Computed values

compound & symmetry & functional & E$_{form}$ [eV/atom] & measured \\
\hline
La6ON5 & C2/m & r²SCAN & -1.8 & - \\
TlCu$_6$O$_8$Cl & Fm$\bar{3}$m, #225 & r²SCAN & -0.8 & - \\
Cs$_5$S$_2$F & C2/c, #15 & r²SCAN+rVV10 & -1.7 & - \\
Ba$_4$MnTa$_3$O$_{12}$ & Im$\bar{3}$m, #229 & r²SCAN+U & -3.2 & - \\
La$_3$Au$_2$In$_3$ & P$\bar{6}$2m, #189 & r²SCAN & -0.8 & - \\
La$_2$Mg$_{17}$ & P6$_3$/mmc, #194 & r²SCAN & -0.1 & - \\
La$_2$Co$_2$GaC & Immm, #71 & r²SCAN & -0.3 & - \\
Ca4ScHf3As8 & R-3m & r²SCAN & -1.4 & - \\
V5Mo2Rh & I4/mmm & r²SCAN & -0.2 & - \\
La2Ni3RhGa4 & P-4m2 & r²SCAN & -0.6 & - \\
La$_2$Rh$_3$AuGa$_4$ & P$\bar{4}$m2, #115 & r²SCAN & -0.8 & - \\
Ag2AlSnSe4 & I-4 & r²SCAN+rVV10 & -0.4 & - \\
C18H18Cl2N2 & P21/c & r²SCAN+rVV10 & -0.1 & - \\
TlCu(SeO$_4$)$_2$ & R$\bar{3}$, #148 & r²SCAN & -0.7 & - \\
BaGe$_5$ & Imma, #74 & r²SCAN & -0.2 & - \\
NaAsSe$_3$ & P2$_1$, #4 & r²SCAN+rVV10 & -0.4 & - \\
Mg2Zr2Zn15 & R-3m & r²SCAN & -0.2 & - \\
Pd$_7$CuAg$_4$ & P$\bar{3}$m1, #164 & r²SCAN & -0.1 & - \\
C$_{14}$H$_{30}$N$_8$O$_4$Pt & P$\bar{1}$, #2 & r²SCAN+rVV10 & -0.3 & - \\
K$_3$Ce$_2$YS$_6$ & C2/m, #12 & r²SCAN+rVV10 & -2.2 & - \\
MnAl (manganese aluminum) & P4/nmm, #129 & r²SCAN & -0.2 & MnAl (phase not stated): formation enthalpy = -43.4 kJ/mol, or -0.225 eV/atom \\
AcPtSnO6 & P-31c & r²SCAN & -1.9 & - \\
C₃H₂AgN₃O₃ & P2₁/c, no. 14 & r²SCAN+rVV10 & -0.2 & - \\
MgPd$_3$Al$_6$ & P2$_1$/m, #11 & r²SCAN & -0.5 & - \\
Li2TlNp3Se6 & C2/m & r²SCAN+rVV10 & -1.5 & - \\
BaGe$_2$Te$_4$ & I4/m, #87 & r²SCAN+rVV10 & -0.6 & - \\
YPdCuGe2 & I-4m2 & r²SCAN & -0.7 & - \\
Ag$_4$SnBr$_6$ & Cm, #8 & r²SCAN+rVV10 & -0.5 & - \\
La$_4$AlSn$_8$ & Pmm2, #25 & r²SCAN & -0.7 & - \\
YHf$_2$F$_{11}$ & Ibam, #72 & r²SCAN & -4.2 & - \\
Cs3Pb2I7 & I4/mmm & r²SCAN+rVV10 & -1.2 & - \\
Ti$_{12}$Zn$_3$Ga & P4/mmm, #123 & r²SCAN & -0.2 & - \\